Calculated properties

- Gd1 N1 O6 W2 (Pa-3, No. 205): HSE06 calculated VBM–CBM gap 4.69 eV
- (10-11) Ca1 Zn2 surface (P63/mmc, No. 194): r²SCAN specific surface energy 0.89 J/m²
- Cs4HgGa2SiTe8 (Cc): HSE06 calculated Eg (direct) 1.30 eV, calculated electronic band gap Eg with SOC included 1.17 eV
- AlC2P (I-42d), (112) surface: r²SCAN specific surface energy 2.85 J/m²
- O12 Tl5 V3 (Ia-3d, No. 230): r2SCAN+U E_form -1.71 eV/atom
- (101) Be1 C5 Y1 surface (Amm2, No. 38): r²SCAN specific surface energy 1.42 J/m²
- B4 Ba1 Hf2 O12 Pb1 (R-3c, No. 167): Boltzmann equation in r2SCAN wave-like tunneling fraction of the lattice thermal conductivity at room temperature from the Boltzmann transport equation with r2SCAN 26.16 %, highest-to-lowest directional ratio of lattice thermal conductivity κl at room temperature obtained by solving the BTE with r2SCAN force constants 1.51, lattice thermal conductivity along the least conductive direction at room temperature (BTE, r2SCAN) 1.26 W/(m·K), mean phonon Γ/ω (r2SCAN, 300 K) 3.3 %, directionally averaged lattice thermal conductivity κL at room temperature from the r2SCAN phonon BTE 1.69 W/(m·K)
- Ga1 N1 O2 Zn2 (R3m, No. 160), temperature: 300: r²SCAN phonon thermal conductivity along the c axis at room temperature from r2SCAN Boltzmann transport calculations 33.79 W/(m·K)